{"compound": "MnPt3O6", "space_group": "Cmmm, No. 65", "system": "neutral O vacancy (3-fold site), 30 atoms per supercell", "method": "HISS", "remark": "not the ground state; doubtful: the moment doesn't fit the electron count, so bands are partly filled on this k-mesh", "theoretical max. energy gap near E_F [eV]": 0.814, "theoretical HOMO-LUMO energy gap ΔE_HL [eV]": 0.000, "total magnetization of the cell [Bohr magnetons]": 14.5, "maximum local spin moment [Bohr magnetons]": 4.514}
{"compound": "FeCo11Ni3Cu3", "space_group": "Cm", "system": "close pair", "method": "DFT-HSE06", "remark": "doubtful: it includes the strain energy of another functional's geometry", "pair binding energy (negative = bound) [eV]": -0.457}
{"compound": "HfZrTa2Si2", "space_group": "I4mm, No. 107", "method": "rev-vdW-DF2", "average DOS within approximately ±0.2 eV of the Fermi level [states/eV per atom]": 0.497}
{"compound": "Sr2Mg4InGa3", "space_group": "P-4m2, No. 115", "method": "r²SCAN-L", "average DOS within approximately ±0.4 eV of the Fermi level [states/eV per atom]": 0.527}
{"compound": "MgCd2Se2Te", "space_group": "P3m1, No. 156", "system": "neutral antisite Se on the Te sublattice, 24-atom supercell, referenced to the pure elements", "method": "SOGGA", "defect formation energy [eV]": -0.45}
{"compound": "Ba2CdB2O6", "system": "(100)-oriented slab, thickness: approx. 8 Å", "method": "DFT-HSE06", "theoretical E_g (direct) [eV]": 4.121}
{"compound": "Fe2Pt2Cu3Ni3", "space_group": "Pm", "method": "DFT-r2SCAN", "average DOS within approximately ±0.4 eV of the Fermi level [states/eV per atom]": 0.834, "DOS spin polarization near E_F [%]": -52.76, "maximum local spin moment [Bohr magnetons]": 3.028}
{"compound": "K3Na3Bi2", "space_group": "P3m1, No. 156", "system": "(11-20) facet, thickness t = 5.6 Å", "method": "HSEsol", "ionization energy [eV]": 2.80}
{"compound": "AlIn2GaSe2S2", "space_group": "Cm", "method": "r²SCAN+D3(BJ)", "formation energy from the elements [eV/atom]": -0.73}
{"compound": "Ca3Mg2In3", "space_group": "Immm, No. 71", "system": "(010) facet, thickness t = 12.3 Å", "method": "DFT-HSE06", "average DOS within approximately ±0.2 eV of the Fermi level [states/eV per atom]": 0.514}
{"compound": "In6Te2Se3S", "space_group": "P3m1, No. 156", "system": "Pb-on-In substitution (site 6 of 6), site fraction 1/18", "method": "N12", "remark": "doubtful", "total magnetization of the cell [Bohr magnetons]": 0.213, "maximum local spin moment [Bohr magnetons]": 0.030}
{"compound": "La2Al2Ge", "space_group": "Cmcm", "system": "neutral La vacancy (12-fold site), 30-atom cell", "method": "DFT-r2SCAN", "average DOS within approximately ±0.4 eV of the Fermi level [states/eV per atom]": 0.587}
{"compound": "anti-Th3P4-type Y4Sb3", "system": "In-on-Sb substitution, site fraction 1/12", "method": "DFT-r2SCAN", "average DOS within approximately ±0.4 eV of the Fermi level [states/eV per atom]": 0.851}
{"compound": "Pt5PdGe2Si", "space_group": "Amm2", "system": "(010) surface, 17.1 Å film", "method": "r²SCAN+D3(BJ)", "remark": "doubtful: it includes the strain energy of another functional's geometry", "surface formation energy [J/m²]": 1.82}
{"compound": "Ag2VPO6", "space_group": "C2/m", "method": "DFT-PBEsol", "remark": "doubtful", "direction-averaged hole mass m_h (harmonic mean) [m_0]": 2.832}
{"compound": "PuRh3", "space_group": "R-3m, No. 166", "method": "DFT-HSE06", "theoretical electronic band gap [eV]": 0.00, "lab value": "PuRh3 (AuCu3 type, Pm-3m): band gap = 0 eV (metallic, no gap)"}